According to DFT (r2SCAN), monoclinic bismuth copper oxide BiCuO2 (C2/m) has a r2SCAN gap without the coupling of 1.16 eV.

According to DFT (r2SCAN), rhombohedral cadmium zirconium tin oxide Cd2ZrSnO6 (R3) has a r2SCAN gap without the coupling of 2.71 eV.

At the DFT (r2SCAN) level, orthorhombic NNa5O4Os (Cmcm) shows a r2SCAN gap without the coupling of 1.22 eV.

At the DFT (r2SCAN) level, trigonal B2K3O6Y (P-3m1) shows a r2SCAN gap without the coupling of 3.52 eV.

At the DFT (r2SCAN) level, LiTlCrO4 (P63) shows a r2SCAN gap without the coupling of 2.86 eV.

According to DFT (r2SCAN), triclinic C13H18ClNO (P-1) has a r2SCAN gap without the coupling of 3.63 eV.

According to DFT (r2SCAN), KP2HS6 (C2/c) has a r2SCAN gap without the coupling of 2.57 eV.

According to DFT (r2SCAN), AgSnO(AsO4) (C2/c) has a r2SCAN gap without the coupling of 1.08 eV.

According to DFT (r2SCAN), orthorhombic Cl3IK2Pd (Amm2) has a r2SCAN gap without the coupling of 0.91 eV.

According to DFT (r2SCAN), trigonal zinc indium selenide Zn3In2Se6 (P3m1) has a r2SCAN gap without the coupling of 0.06 eV.

According to DFT (r2SCAN), Li3Mg5PbSb3 (R3m) has a r2SCAN gap without the coupling of 0.62 eV.

At the DFT (r2SCAN) level, cubic Cs3H15N4 (I-43d) shows a r2SCAN gap without the coupling of 4.52 eV.